Simulation summary

According to DFT (PBEsol), CoNb4Si(201) surface (space group #124) (NM calculation) has a surface energy of 2.82 J/m².